{"formula": "Rb2LaBiTeS3", "sg": "Pm", "xc": "LDA", "mixing energy relative to Rb2LaBiTe4 and Rb2LaBiS4 in the P2/m structure [meV/atom]": 13.17}